DFT results

Within GGA-PBEsol, MoGeSi in I4mm is found to have a volume of 14.0 Å³/atom.

Within r²SCAN, InYAgNaI₆ in R3 (remark: doubtful) is found to have a mean electron mass of 1.18 m_e.

Within GLLB-SC, ordered Al₀.₇₅In₀.₂₅As in P4̄3m (at 6 GPa) is found to have a computed smallest direct gap of 2.542 eV.

GaIn₂N₃ in P3̄m1 (+1% biaxial strain in the (0001) plane) was studied in HSE06@PBE, where its computed smallest direct gap equals 1.465 eV.

Within PET-MAD-S 1.6 (machine-learned potential), ordered Cs₀.₅Rb₀.₅VAs₂ in F4̄3m is found to have an energy of formation of -0.33 eV/atom.

Al₃As₂Sb in I4̄m2 (+2.25% biaxial strain in the (110) plane, other dimensions held) was studied in DFT-LDA, where its computed smallest direct gap equals 0.865 eV.

GaBrI₂ in P1̄ (at 2 GPa) was studied in r2SCANh, where its computed band gap equals 2.69 eV.

ordered In₀.₂₅Ga₀.₅Al₀.₂₅Sb in I4̄ was studied in PET-OMAD-S (machine-learned potential), where its shear modulus (Hill average) equals 24.89 GPa, its Young's modulus (Hill average) equals 63.51 GPa, its elastic constant C11 equals 68.78 GPa, its elastic constant C12 equals 36.44 GPa, its elastic constant C13 equals 36.25 GPa and its elastic constant C33 equals 69.46 GPa.

BeLi₂GeSe₄ in I4̄ was studied in r²SCAN, where its energy of formation equals -0.93 eV/atom.

Nb₃Mo₂TiC₃ in R3 was studied in r2SCAN+SOC, where its density of states within about 0.2 eV of the Fermi level equals 0.443 states/eV per atom.

B2PSb in R3m (+1% uniaxial strain along [0001]) was studied in CAM-B3LYP, where its computed band gap equals 4.08 eV.

Ca₂SiTe₄ in I4̄2m was studied in GGA-PBEsol, where its lowest optical phonon at the zone centre (negative if imaginary) equals 20.06 cm⁻¹, its mean electronic relative permittivity equals 5.662 and its long-wavelength refractive index (mean over directions) equals 2.380.

MoHfCN in Pmn2₁ was studied in r²SCAN, where its lattice constant a equals 3.078 Å, its lattice constant b equals 5.629 Å, its lattice constant c equals 5.295 Å, its density equals 10.87 g/cm³ and its mean distance to the nearest neighbour equals 2.183 Å.

Within SevenNet-0 (machine-learned potential), Sn₃Ge₄C in P3m1 (at 3 GPa) (remark: doubtful: it relaxed to a cell whose proportions differ from the given one's by over 8%) is found to have a volume of 22.9 Å³/atom.

Ba2CrNbS5O in I4mm was studied in LAK (remark: not the ground state; doubtful: it includes the strain energy of another functional's geometry), where its energy of mixing from Ba2CrNbO6 and Ba2CrNbS6 in the Fm-3m structure equals 31.25 meV/atom.

Sr2CaMgZn2N4 in Amm2 was studied in rev-vdW-DF2, where its energy of formation equals -0.62 eV/atom.

Within MACE-MPA-0 (machine-learned potential), HgMn₃Te₄ in R3m (remark: not the ground state; without LO-TO splitting) is found to have a top optical phonon of 174 cm-1.

Within PET-OMAD-S (machine-learned potential), AgBa₂O₂I in R3̄m is found to have a bulk modulus of 40 GPa.

Within GGA-PBEsol, NiSrSi₃ in Fmm2 is found to have a density of states within about 0.4 eV of the Fermi level of 0.305 states/eV per atom and a highest zone-centre vibration of the computed cell of 356.8 cm⁻¹.

Within GGA-PBEsol, MnGa2Al6 in P-62m is found to have an energy of formation of -0.09 eV/atom.

RhCsKRbH₆ in P3m1 was studied in DFT-LDA (remark: doubtful: it includes the strain energy of another functional's geometry), where its energy of formation equals -0.41 eV/atom.

GaBa₃N₃ in P6₃/m was studied in HISS, where its computed band gap equals 1.52 eV.

Cu₆Sc₃In₂Mg in Immm was studied in r²SCAN, where its density equals 6.638 g/cm³, its mean distance to the nearest neighbour equals 2.716 Å, its lattice constant a equals 4.489 Å, its lattice constant b equals 6.359 Å, its lattice constant c equals 13.50 Å and its mean distance from Mg to its 8 nearest neighbours equals 2.691 Å.

SrSnP2O8 in C2/m was studied in QSGW, where its computed smallest direct gap equals 8.301 eV.

copper(I) cyanide (CuCN) in R3m was studied in revM06, where its computed smallest direct gap equals 6.373 eV.

ZnMg₂N₂ in I4/mmm (-3.6% biaxial strain in the (100) plane) was studied in DFT-LDA, where its energy relative to the unstrained cell equals 36.83 meV/atom and its mean in-plane stress, positive in tension equals -15.05 GPa.

Ag3SnF7 in Cm (at 2 GPa) was studied in DD-PBE0, where its computed band gap equals 4.08 eV.

PdPtFe₂ in P4/mmm (+0.8% biaxial strain in the (001) plane) was studied in r²SCAN, where its lattice constant a equals 3.887 Å, its lattice constant c equals 3.680 Å, its density equals 12.34 g/cm³, its mean distance to the nearest neighbour equals 2.677 Å, its shortest distance from Fe to its first shell of neighbours equals 2.677 Å and its longest distance from Fe to its first shell of neighbours equals 2.749 Å.

Within vdW-DF-cx, AlNb₅ in Cmmm is found to have a volume of 17.4 Å³/atom.

ordered Al₀.₅Ga₁.₅CO in Fmm2 was studied in HISS, where its volume equals 11.7 Å³/atom.

Ga2N in I41/amd was studied in r²SCAN, where its computed band gap equals 0.00 eV.

ordered LaIrGe₀.₅Si₀.₅ in P4mm was studied in optB88-vdW, where its energy of formation equals -0.83 eV/atom.